C40 CrSi2 (P6222), Pd substituting for Si, 1 in 18 | DFT-HSE06 (remark: doubtful: it includes the strain energy of another functional's geometry) | substitution energy: 2.03 eV
La3Rh2C2N3 (I4/mmm), Si atom occupying a C lattice site (Si_C), 1 in 10 | DFT-PBEsol | substitution energy: -1.88 eV
CoSnF6 (R-3), Mn atom occupying a Co lattice site (Mn_Co), 1 in 4 | DFT-r2SCAN | substitution energy: -2.08 eV
Mo4Cr3 (I4/mmm), Fe atom occupying a Cr lattice site (Fe_Cr) (8-fold site), 1 in 15 | DFT-PBEsol | substitution energy: 0.41 eV
NbAu2 (P6/mmm), Ti substituting for Au, 1 in 18 | MS0 (remark: doubtful: it includes the strain energy of another functional's geometry) | substitution energy: 0.50 eV
Fe3Al2Si3 (P-1), Sb atom occupying a Si lattice site (Sb_Si) (6-fold site), 1 in 12 | AM05 (remark: doubtful: it includes the strain energy of another functional's geometry) | substitution energy: 2.22 eV
SrZn5 (P6/mmm), Cu atom occupying a Zn lattice site (Cu_Zn) (6-fold site), 1 in 30 | DFT-HSE06 | substitution energy: 0.14 eV
YFe2SiP (I4mm), Ni atom occupying a Fe lattice site (Ni_Fe), 1 in 10 | DFT-HSE06 (remark: doubtful: it includes the strain energy of another functional's geometry) | substitution energy: -1.66 eV
TaVO5 (Pnma), Br atom occupying an O lattice site (Br_O) (site 1 of 4), 1 in 20 | DFT-PBEsol (remark: doubtful) | substitution energy: 3.15 eV
Cs2CdS2 (Ibam), Ga substituting for Cd, 1 in 6 | r2SCAN+D4 (remark: doubtful: it includes the strain energy of another functional's geometry) | substitution energy: 1.18 eV
ordered Cd0.25Zn0.75S0.5Se0.5 (P-4m2), N atom occupying a S lattice site (N_S), 1 in 8 | r2SCAN+D3(BJ) | substitution energy: 3.63 eV
La2BiO2 (I4/mmm), N atom occupying an O lattice site (N_O), 1 in 10 | optPBE-vdW | substitution energy: 4.24 eV